Relaxed structures from a DFT study of the reaction O-H* + ZnEt2 → O-ZnEt* + C2H6 (first ligand exchange) on hydroxylated β-Ga2O3(010), with 5.8 terminal OH and 5.8 bridging OH per nm²

They can include metastable forms, forms that only their symmetry keeps from distorting, and reference structures, such as a clean host or a free molecule. Many lattices were held, and may come from another functional. Learned potentials proposed many of the starting structures, and made any amorphous part.

A slab (2 C, 48 Ga, 36 H, 88 O and 1 Zn atoms), relaxed in r2SCAN+rVV10 with the first 64 atoms held:
175
Lattice="11.595 0 0 -2.9132 11.8541 0 0 0 30" pbc="T T F"
H 0.086 2.013 6
H 5.876 2.017 6.003
H 3.481 5.823 6.08
H 9.279 5.826 6.08
H 0.776 6.104 6.14
H 6.575 6.106 6.142
H 3.143 9.469 6.338
H 8.938 9.467 6.337
O 2.661 6.245 6.366
O 8.458 6.245 6.366
O -0.102 5.953 6.536
O 5.697 5.956 6.538
O 8.56 10.249 6.75
O 2.764 10.25 6.752
O -0.211 1.915 6.909
O 5.583 1.913 6.912
H -0.789 7.461 7.334
H 5.008 7.463 7.335
H 4.661 0.448 7.402
H 10.461 0.448 7.402
H -1.98 11.414 7.382
H 3.818 11.414 7.382
H 4.384 3.201 7.571
H 10.173 3.206 7.567
Ga 0.117 4.928 8.009
Ga 5.914 4.929 8.009
Ga 2.827 6.977 7.999
Ga 8.624 6.977 8
O 1.466 0.061 8.066
O 7.262 0.062 8.067
O -1.32 7.886 8.054
O 4.476 7.888 8.054
O 1.3 11.826 8.138
O 7.098 11.827 8.137
O 1.547 3.789 8.156
O 7.344 3.789 8.156
O 4.306 3.982 8.152
O 10.102 3.982 8.155
O 1.374 8.075 8.206
O 7.172 8.075 8.206
Ga 1.709 9.922 8.244
Ga 7.506 9.922 8.244
Ga 1.116 1.959 8.26
Ga 6.912 1.959 8.261
Ga 2.921 4.041 9.534
Ga 8.717 4.042 9.535
Ga 4.236 1.048 9.644
Ga 10.034 1.049 9.644
O 2.686 2.036 9.598
O 8.483 2.036 9.598
O 0.06 5.902 9.586
O 5.857 5.903 9.587
O 2.857 5.961 9.554
O 8.654 5.961 9.554
Ga -0.03 7.827 9.558
Ga 5.768 7.827 9.558
O 0.17 9.834 9.603
O 5.967 9.835 9.604
Ga -1.381 10.825 9.586
Ga 4.416 10.825 9.586
O 2.834 9.941 9.747
O 8.632 9.941 9.747
O 0.026 1.931 9.768
O 5.823 1.93 9.769
O -1.295 7.891 11.046
O 4.503 7.89 11.049
O 1.547 3.85 11.148
O 7.342 3.848 11.137
O 4.153 3.971 11.06
O 9.948 3.968 11.057
Ga -0.036 4.837 11.078
Ga 5.763 4.847 11.09
Ga 2.898 7.001 11.077
Ga 8.696 7.003 11.079
O 1.325 8.012 11.144
O 7.125 8.013 11.142
O 4.274 0.047 11.194
O 10.074 0.049 11.195
Ga 1.324 1.876 11.231
Ga 7.123 1.872 11.222
Ga 1.547 9.989 11.215
Ga 7.351 9.991 11.222
O -1.4 11.82 11.162
O 4.391 11.816 11.161
Ga 2.999 4.041 12.59
Ga 8.776 4.041 12.578
O 0.046 5.901 12.586
O 5.832 5.898 12.601
O 2.821 5.964 12.606
O 8.615 5.96 12.6
Ga -0.133 7.821 12.579
Ga 5.678 7.818 12.578
Ga 4.346 1.06 12.741
Ga 10.153 1.058 12.747
O 8.568 2.049 12.668
O 2.769 2.059 12.678
O 0.092 9.81 12.661
O 5.898 9.806 12.658
Ga -1.478 10.824 12.726
Ga 4.32 10.804 12.714
O 0.173 1.927 12.768
O 5.96 1.932 12.758
O 2.704 9.929 12.753
O 8.508 9.948 12.76
O 10.083 3.995 14.028
O -1.424 7.858 14.037
O 4.385 7.908 14.046
O 4.281 3.984 14.058
Ga 0.07 4.896 14.115
Ga 2.807 7.008 14.124
Ga 7.214 1.894 14.245
O 1.63 3.911 14.212
O 7.442 3.906 14.168
Ga 5.868 4.9 14.163
Ga 8.591 6.951 14.152
O 1.223 7.951 14.163
O 7.06 7.974 14.152
Ga 1.434 9.958 14.24
O 4.284 0.035 14.277
O 10.066 0.032 14.281
Ga 1.419 1.896 14.291
Ga 7.246 9.96 14.257
O -1.428 11.829 14.291
O 4.371 11.811 14.271
Ga 8.975 4.001 15.539
Ga 5.548 7.795 15.53
Ga 3.161 4.028 15.559
O 5.869 5.948 15.629
O 0.092 5.952 15.649
Ga -0.314 7.849 15.556
O 0.052 9.697 15.626
O 0.034 1.964 15.697
O 5.878 2.018 15.731
O 2.814 2.16 15.661
O 8.563 2.154 15.659
O 2.831 5.949 15.658
O 8.64 5.898 15.704
O 5.845 9.665 15.65
Ga 4.258 1.044 15.837
Ga 10.007 1.031 15.848
O 2.744 9.834 15.751
O 8.537 9.904 15.786
Ga -1.399 10.809 15.846
Ga 4.386 10.768 15.813
H -0.055 2.76 16.258
H -0.379 5.46 16.368
H 3.319 6.389 16.387
H 9.176 6.411 16.388
H 6.436 1.791 16.498
H 2.202 10.214 16.477
H 7.993 10.322 16.5
O 10.308 4.041 16.895
O -1.394 7.524 17.043
O 3.998 4.251 17.229
O 4.659 7.414 17.197
O 4.463 0.038 17.337
O 7.275 11.838 17.317
H -1.815 8.306 17.415
O 4.419 11.72 17.362
Zn 5.635 5.506 17.522
O -1.204 11.547 17.482
H 0.66 11.734 17.709
H 6.402 11.718 17.728
H 0.914 0.163 17.762
H 4.018 3.46 17.777
H 9.989 4.035 17.803
H 4.515 8.121 17.834
H 3.531 11.749 17.753
H 7.629 3.119 17.935
C 7.159 3.422 18.88
C 6.853 4.924 18.935
H 7.785 5.499 18.857
H 6.253 2.812 18.975
H 7.835 3.096 19.682
H 6.433 5.177 19.915

A slab (2 C, 48 Ga, 36 H, 88 O and 1 Zn atoms), relaxed in r2SCAN+rVV10 with the first 64 atoms held:
175
Lattice="11.595 0 0 -2.9132 11.8541 0 0 0 30" pbc="T T F"
H 0.086 2.013 6
H 5.876 2.017 6.003
H 3.481 5.823 6.08
H 9.279 5.826 6.08
H 0.776 6.104 6.14
H 6.575 6.106 6.142
H 3.143 9.469 6.338
H 8.938 9.467 6.337
O 2.661 6.245 6.365
O 8.458 6.245 6.366
O -0.102 5.953 6.536
O 5.697 5.956 6.537
O 2.764 10.25 6.752
O 8.56 10.249 6.75
O -0.211 1.915 6.909
O 5.583 1.913 6.912
H -0.789 7.461 7.335
H 5.008 7.463 7.335
H 4.661 0.448 7.402
H 10.461 0.448 7.402
H -1.98 11.414 7.382
H 3.818 11.414 7.382
H 4.384 3.201 7.571
H 10.173 3.206 7.567
Ga 0.117 4.928 8.009
Ga 5.914 4.929 8.009
Ga 2.827 6.977 7.999
Ga 8.624 6.977 8
O 1.466 0.061 8.066
O 7.263 0.061 8.067
O -1.32 7.886 8.054
O 4.477 7.888 8.054
O 1.3 11.826 8.139
O 7.098 11.827 8.137
O 1.547 3.789 8.156
O 7.344 3.789 8.156
O 4.306 3.982 8.152
O 10.102 3.982 8.155
O 1.374 8.075 8.207
O 7.172 8.075 8.207
Ga 1.709 9.922 8.244
Ga 7.506 9.922 8.243
Ga 1.116 1.959 8.26
Ga 6.912 1.959 8.261
Ga 2.921 4.041 9.534
Ga 8.717 4.042 9.535
Ga 4.236 1.048 9.645
Ga 10.034 1.049 9.644
O 2.686 2.036 9.598
O 8.483 2.036 9.598
O 0.06 5.902 9.586
O 5.857 5.903 9.587
O 2.857 5.961 9.554
O 8.654 5.961 9.555
Ga -0.029 7.827 9.558
Ga 5.768 7.827 9.558
O 0.17 9.835 9.603
O 5.967 9.835 9.604
Ga -1.381 10.825 9.586
Ga 4.416 10.825 9.586
O 2.834 9.941 9.747
O 8.632 9.941 9.747
O 0.026 1.931 9.768
O 5.823 1.93 9.769
O -1.294 7.89 11.046
O 4.503 7.892 11.049
O 1.547 3.849 11.148
O 7.341 3.847 11.137
O 4.152 3.969 11.059
O 9.947 3.968 11.058
Ga -0.036 4.837 11.078
Ga 5.763 4.844 11.085
Ga 2.899 7.001 11.078
Ga 8.695 7.004 11.079
O 1.326 8.011 11.145
O 7.126 8.015 11.142
O 4.274 0.046 11.194
O 10.075 0.05 11.195
Ga 1.324 1.875 11.232
Ga 7.124 1.872 11.223
Ga 1.548 9.988 11.215
Ga 7.351 9.992 11.222
O -1.4 11.819 11.162
O 4.391 11.816 11.16
Ga 2.998 4.04 12.588
Ga 8.777 4.041 12.58
O 0.046 5.9 12.587
O 5.83 5.899 12.592
O 2.823 5.963 12.608
O 8.614 5.96 12.6
Ga -0.132 7.82 12.58
Ga 5.677 7.819 12.578
Ga 4.347 1.059 12.741
Ga 10.154 1.058 12.748
O 8.569 2.048 12.669
O 2.769 2.057 12.679
O 0.093 9.808 12.661
O 5.899 9.807 12.657
Ga -1.476 10.824 12.726
Ga 4.32 10.804 12.713
O 0.174 1.928 12.77
O 5.96 1.931 12.759
O 2.705 9.929 12.753
O 8.508 9.951 12.761
O 10.081 3.996 14.032
O -1.423 7.857 14.037
O 4.384 7.911 14.046
O 4.282 3.977 14.053
Ga 0.07 4.894 14.115
Ga 5.87 4.894 14.145
Ga 2.809 7.004 14.129
O 7.059 7.977 14.149
Ga 7.216 1.893 14.246
O 1.633 3.91 14.214
O 7.443 3.903 14.165
Ga 8.59 6.953 14.15
O 1.225 7.948 14.164
Ga 1.435 9.955 14.24
O 4.285 0.033 14.276
O 10.068 0.036 14.285
Ga 1.422 1.896 14.291
Ga 7.246 9.963 14.256
O -1.427 11.829 14.292
O 4.372 11.81 14.27
Ga 8.973 4.004 15.545
Ga 5.55 7.794 15.529
Ga 3.17 4.027 15.559
O 0.094 5.949 15.649
O 5.865 5.946 15.603
Ga -0.314 7.845 15.557
O 0.052 9.694 15.625
O 5.844 9.666 15.65
O 0.036 1.967 15.7
O 5.885 2.008 15.74
O 2.818 2.161 15.663
O 8.561 2.157 15.665
O 2.838 5.947 15.664
O 8.635 5.903 15.702
Ga 4.26 1.04 15.837
O 2.745 9.83 15.752
O 8.536 9.902 15.784
Ga -1.399 10.806 15.845
Ga 4.385 10.767 15.811
Ga 10.007 1.037 15.851
H -0.034 2.752 16.276
H -0.384 5.453 16.363
H 3.337 6.382 16.39
H 9.172 6.415 16.386
H 6.452 1.74 16.488
H 2.2 10.21 16.477
H 7.992 10.32 16.497
O 10.298 4.049 16.904
O -1.392 7.522 17.046
O 4.022 4.245 17.227
O 4.689 7.398 17.202
O 4.456 0.026 17.333
O 4.405 11.738 17.35
O 7.275 11.834 17.314
H -1.812 8.304 17.418
Zn 5.686 5.462 17.483
O -1.206 11.544 17.48
H 0.651 11.725 17.703
H 6.403 11.715 17.727
H 0.907 0.148 17.767
H 4.039 3.451 17.769
H 9.964 4.136 17.803
H 4.546 8.102 17.843
H 3.521 11.736 17.751
H 7.454 3.971 18.446
C 7.021 4.92 18.805
H 7.841 5.65 18.785
C 6.516 4.733 20.238
H 5.725 3.978 20.296
H 6.098 5.66 20.64
H 7.311 4.414 20.924
